Calculated properties

HSE06-D3(BJ)//r²SCAN+rVV10 predicts that the etch step (*O)3SiF + HF(g) + H2O(g) → (*O)2SiF2 + *OH + H2O(g) (HF breaking the Si-O back bond, with H2O as the proton's relay) on a-SiO₂ (1.4 free OH nm⁻²) (at the Si that starts bonded to F at 1.58, O at 1.63, O at 1.63 and O at 1.65 Å, whose 1.65 Å bond breaks, 1.45 nm² cell) (remark: r2SCAN+rVV10 missed its lab check on barriers; a barrierless path may exist; a lower path may exist; one patch of a glass that a learned potential made; one site of one small amorphous model; other bonds change too; the saddle covers only part of the step; the surface is metastable, as it has a lower form) has an energy barrier from the adsorbed reactants to the transition state of 1.09 eV, a ΔETS vs. isolated reactants of 0.04 eV and a ΔE‡_rev (adsorbed products → TS) of 2.52 eV.